Computed values

* reaction MoF6* + Si* → MoF5* + SiF* on Si-terminated Mo5Si3(110): rev-vdW-DF2 (remark: the saddle is only one stage's, and another may be higher; DFT didn't follow the whole path) breaking Mo-F bond distance at the TS 1.92 Å, transition-state F–Si distance for the bond being formed 2.66 Å, modulus of the imaginary harmonic frequency of the transition structure on a rigid slab 49 1/cm, net Bader charge on the adsorbate in the activated complex -0.80 e, ZPE correction to the forward barrier -0.02 eV
* third intermediate in the aqueous cleavage of the Ge-O bond of Ge(OH)2F-OGe(OH)3 (a cluster model of GeO2) by acid hydrolysis with H3O⁺, 3 further explicit waters, etchant at 1 mol/L, associative path; at this point: adduct: ωB97M-V/SMD//B3LYP-D4 Ge(central)–O(leaving) Wiberg index 0.38, charge of the central Ge in Knizia's intrinsic atomic orbital scheme 1.80 e, leaving O atom charge (IAO) -0.80 e
* reaction Ni(cyclo[CCHCHCHCH])(CH2CHCH2)* → Ni(CH2CHCH2)* + cyclo[CCHCHCHCH]* on Ni/Si-terminated NiSi(111): optB88-vdW//rev-vdW-DF2 (remark: this method puts whole depositions too far uphill) ΔE of reaction with adsorbates at infinite separation -0.56 eV
* GaN with 16.7% cation-site Lu doping in the layered-hexagonal (h-BN-type) phase, layers held planar, film constrained in plane to the (0001) net of the wurtzite phase, equibiaxial strain -1%, alloy modeled by one Ga40Lu8N48 SQS: r²SCAN (remark: not checked against measurements) energy difference from the wurtzite film, E − E_film(wurtzite) 496.8 meV per formula unit
* the gas-phase dissociative electron attachment e⁻ + GaCl2(NEtMe) → GaCl2⁻ + NEtMe: PBE0-D3(BJ)//ωB97X-D3(BJ) (remark: not checked against measurements) thermochemical reaction threshold ΔE(0 K) 0.00 eV
* 2L MoSe2 (R-type, AbA BcB → AbA CaC sliding), out-of-plane pressure of 2 GPa, stacking labeled bottom to top, anions in uppercase: optB86b-vdW (remark: not checked against measurements; sensitive to the choice of valence shells) line energy of a shear domain wall in the Frenkel-Kontorova model 1.211 eV/nm, tensile domain wall energy (Frenkel-Kontorova model) 1.935 eV/nm, width of a tensile domain wall in the Frenkel–Kontorova model 4.52 nm
* Rh (space group Fm-3m, cubic), Ti solute: r²SCAN (remark: this method missed its lab check on differences between solutes) activation energy for vacancy-mediated diffusion at equilibrium, referenced to the most stable site 3.74 eV
* Na–Ag pair (neutral atoms, isolated), lowest electronic state found, unrestricted calculation: scalar-relativistic r2SCAN number of excess majority-spin electrons at a distance of 0.2 Å 2, number of excess majority-spin electrons at a distance of 0.25 Å 2, number of excess majority-spin electrons at a distance of 0.3 Å 2, number of excess majority-spin electrons at a distance of 0.35 Å 2, number of excess majority-spin electrons at a distance of 0.4 Å 2, number of excess majority-spin electrons at a distance of 0.45 Å 2
* hexagonal wurtzite AlN(0001) slab between the N-terminated (111) surfaces of two NbN electrodes shorted together, 8 cation layers, mismatch taken up by straining the rock-salt NbN, abrupt interfaces, no domain walls: PBEsol on r2SCAN+rVV10 geometries (remark: the same calculation in HSE06 missed its lab check; an electrode reconstructed) φ_Bn at the interface where P points from the electrode into the film 3.64 eV, electron SBH at the interface on the head side of the polarization vector 2.81 eV, Φ_p (P pointing away from the interface) 0.55 eV, hole Schottky barrier height with polarization pointing toward the interface 1.38 eV
* amorphous In-Zn oxide (In:Zn = 1:3), O atom (bonded to 1 In and 3 Zn at 1.95 to 2.15 Å), defect-free, quenched sample 2: HSE06 on r2SCAN geometries (remark: such values missed their lab check; a learned potential made the glass) ¹⁷O quadrupolar coupling constant C_Q 2.98 MHz
* interstitial H in amorphous Ga-Zn oxide (Ga:Zn = 5:1), 174-atom sample no. 5: HISS + transition-state theory with r2SCAN prefactors (remark: a learned potential made the glass; the activation energy is too high, to judge by measurements) diffusion activation energy of the defect (charge state +1, 100–400 °C) 1.13 eV, log10 D_0 (cm²/s), q = +1, 100–400 °C -2.0
* densified non-crystalline SiO2, one H2O molecule, at the TS, bottleneck of one cell, ring = 7 Si + 7 O, d(bottleneck center–nearest atom) = 2.16 Å in the unperturbed host, guest–host d_min = 1.87 Å for H···O: r2SCAN+rVV10 (remark: the glass is a bond-switching model; a lower path may be missing) net Bader charge on the molecule 0.00 e, maximum bond length in the molecule 0.967 Å, max. glass-atom displacement 0.36 Å, distortion energy of the glass matrix 0.51 eV
* TiN(111), with a full layer of O in the places of the next N, and H on one O in three, C atom (in C4H12N, which has no bond to the surface; bonded to 2 H and 2 C; one of 2 alike) of reacted BuNH2 (turned into C4H12N (with H from the slab, with no bond to the surface)), coverage 1.08 per nm²: RPBE ΔSCF on r2SCAN+rVV10 geometries (remark: not checked against measurements; an idealized termination; other products may be lower; the hole is probably overscreened in this small cell; a charge-transfer final state, so the main line may lie higher) core-level C 1s binding-energy shift (relative to C bonded to 2 H and 2 C in gaseous BuNH2, 1.52 and 1.52 Å from its heavy neighbours, after adding the adsorbate-free surface's work function) -0.71 eV
* dissociation of adsorbed Si2H6 into 2 adsorbed SiH3 on the Si-terminated NiSi2(111) surface: r2SCAN+rVV10//rev-vdW-DF2 (remark: the same calculation in rev-vdW-DF2 missed its lab check; a lower path, on which other bonds change too, may exist) energy barrier for the surface reaction from the adsorbed initial state 0.86 eV, transition-state energy referenced to the vapour-phase reactant 0.51 eV
* V_O + 2 F near the a-HfO2/a-In3GaZn2O8 interface, at a depth of 0.5 Å in amorphous In3GaZn2O8 from interface 1: HSE (remark: one site in one model) total spin magnetization in charge state 0 0.00 μB
* non-crystalline Si3N4 with 4.3 surface NH2 and 4.3 surface NH per square nanometer, reaction [C2H3O2]* + Ti(NMe2)4 → NMe2* + [C2H3O2]Ti(NMe2)3 (Ti(NMe2)4 = tetrakis(dimethylamido)titanium) at a full inhibitor layer of acetic acid (bound by AcOH + NH2* → C2H3O2* + NH3; 4.3 per nm²), less one molecule per cell,, A = 1.16 nm², P = 10 Pa: transition-state theory on HSE06-D3(BJ)//r2SCAN+rVV10 (remark: not checked against measurements; its edge-sharing tetrahedra may be unusually reactive; one patch of a glass that a learned potential made; the slab has a lower form; with estimated vibrations) lg(r_net / s⁻¹) per site, competing pathways excluded, T = 150 °C -31.2, lg(r_net / s⁻¹) per site, competing pathways excluded, T = 250 °C -26.1, lg(r_net / s⁻¹) per site, competing pathways excluded, T = 350 °C -22.5
* reaction Al(EtCp)I2* → Al(EtCp)I* + I* on Al/Ir-terminated IrAl(110): RPBE//rev-vdW-DF2 (remark: the barrier may be too low, as DFT didn't follow the whole path; the barrier may be far too high, as the path may not begin at the reactant's lowest pose) energy barrier for the surface reaction from the adsorbed initial state 0.56 eV, transition-state energy referenced to the vapour-phase reactant -0.97 eV
* diffusion of the pair of substitutional As and a vacancy on Si sites along the Σ5 (210)[001] symmetric tilt grain boundary in diamond-cubic Si, charge 0: DD-PBE0 (remark: not checked against measurements) ΔE_m ([001]) 1.85 eV, ΔE_m ([1-20]) 1.85 eV, minimum migration barrier over directions, relative to the bulk value 0.74 eV, migration barrier in the easiest direction minus the bulk's, plus the segregation energy -0.42 eV
* CH* → C* + H* on Al/Rh-terminated RhAl(110): harmonic transition-state theory on RPBE//rev-vdW-DF2 lg(k_fwd/s⁻¹) at 200 °C -2.8, lg(k_fwd/s⁻¹) at 300 °C 0.0, lg(k_fwd/s⁻¹) at 400 °C 2.0, log10 of the reverse rate coefficient in s⁻¹ per surface site at 300 °C, for unit coverages of the reacting species 5.7
* reaction BOI(g) + e⁻ → BI(g) + O⁻(g): PBE0-D3(BJ)//ωB97X-D3(BJ) (remark: not checked against measurements) thermochemical reaction threshold ΔE(0 K) 7.14 eV
* the reaction CO* → C* + O* on Ru/Si-terminated CsCl-type RuSi(110): optB88-vdW//rev-vdW-DF2 (remark: the same calculation in rev-vdW-DF2 missed its lab check; a much lower path may exist) energy barrier for the surface reaction from the adsorbed initial state 2.78 eV, transition-state energy referenced to the vapour-phase reactant 1.06 eV
* amorphous InGaZnO4 of low density (5.53 g/cm³), O atom (bonded to 2 In and 2 Ga; 2.98 Å from the defect) at interstitial H (charge +1; as a hydroxyl; nearest metals Ga at 2.4 Å, Ga at 2.5 Å, In at 2.7 Å, Ga at 2.8 Å and In at 3.5 Å): LAK on r2SCAN geometries (remark: such values missed their lab check; a learned potential made the glass) ¹⁷O quadrupolar coupling constant C_Q -2.90 MHz
* amorphous HfO2 with no terminating surface groups, reaction SiMe3(NMe2) → SiMe3* + NMe2* (SiMe3(NMe2) = (dimethylamino)trimethylsilane), A = 1.19 nm², P = 10 Pa: transition-state theory on HSE06-D3(BJ)//r2SCAN+rVV10 (remark: r2SCAN+rVV10 missed its lab check on sticking probabilities; a lower path may exist; one patch of a glass that a learned potential made) lg(r_net / s⁻¹) per site, competing pathways excluded, T = 150 °C 1.8, lg(r_net / s⁻¹) per site, competing pathways excluded, T = 250 °C 3.5, lg(r_net / s⁻¹) per site, competing pathways excluded, T = 350 °C 4.0, lg(r_net / s⁻¹) per site, competing pathways excluded, T = 450 °C 3.4
* rearranged SbHF2⁺ → SbF2 + H⁺ (gas phase): ωB97M-V//ωB97X-D3(BJ) (remark: not checked against measurements) D(0 K) 6.92 eV
* Ru_i diffusion along the CsCl-type RuAl Σ5 (310)[001] symmetric tilt boundary: GGA-PBEsol (remark: not checked against measurements; may depend on the cell's width) ΔE_m ([001]) 0.44 eV, ΔE_m ([1-30]) 1.08 eV, minimum migration barrier over directions, relative to the bulk value 0.37 eV, migration barrier in the easiest direction minus the bulk's, plus the segregation energy -3.44 eV
* one K atom on free-standing monolayer 1H-MoTe2 with one Te vacancy in the upper face, where it lands from above: r2SCAN+rVV10 q_Bader(K) 0.84 e, Hirshfeld spin moment of K 0.01 μB, net magnetic moment (spin) 1 μB, shortest K–Te interatomic distance 3.67 Å, shortest K–Mo interatomic distance 3.78 Å
* bare Ru(0001) versus methylated amorphous SiO2 (a model of SiOCH), with 2.8 Si-CH3 and 1.4 OH per nm², initial uptake of RuO4 after the inhibitor thiophene (100 Pa; a layer with a one-molecule gap in each cell wherever it stays), precursor at 10 Pa: transition-state theory on r2SCAN+rVV10 (no better than guessing on published processes) (remark: this method missed its lab check on sticking probabilities; first steps on ideal surfaces, not a film's selectivity; one patch of a glass that a learned potential made; the slab may have a lower form; this approach missed its lab check on selectivity; uptake on Ru(0001) may be too high; uptake on SiOCH may be too low) decadic logarithm of the uptake rate ratio r(Ru(0001))/r(SiOCH) at 150 °C 13.2, decadic logarithm of the uptake rate ratio r(Ru(0001))/r(SiOCH) at 250 °C 11.5, decadic logarithm of the uptake rate ratio r(Ru(0001))/r(SiOCH) at 350 °C 10.2
* gaseous MoH(C6H6)(NH2)(CO)2: ωB97X-D3(BJ) electric dipole magnitude 4.21 D
* gaseous WCl3(NH2), name: amidotrichlorotungsten: B2GP-PLYP-D3(BJ)//ωB97X-D3(BJ) (remark: the singlet is spin-contaminated, so the true gap is probably about twice this) singlet–triplet splitting ΔE_ST (singlet minus triplet, no ZPE) 0.24 eV
* reaction Ru(C6H6)(chd)* → Ru(chd)* + C6H6* on Ru(0001) precovered with 7.5 H per nm², 1.59 nm² cell, chd: 1,3-cyclohexadiene: harmonic transition-state theory on optB88-vdW//rev-vdW-DF2 (remark: the same calculation in rev-vdW-DF2 missed its lab check on clean surfaces' barriers; the path may rise further; only an estimate, as no saddle converged; may be too fast, as any rise to the separated fragments isn't counted) lg(k_fwd/s⁻¹) at 200 °C 3.2, lg(k_fwd/s⁻¹) at 300 °C 4.8, lg(k_fwd/s⁻¹) at 400 °C 5.9
* rutile TiO2 with 1 Ti replaced by Si in a supercell of 8 formula units, pseudomorphic (101) film on MoO2, P1 symmetry: HSE06 on r2SCAN+rVV10 geometries (remark: not checked against measurements) computed band gap 3.79 eV
* gas-phase dissociative electron attachment e⁻ + SnCl4(PMe3) → SnCl3(PMe3) + Cl⁻: r2SCAN-D4//ωB97X-D3(BJ) (remark: not checked against measurements) thermochemical reaction threshold ΔE(0 K) -0.26 eV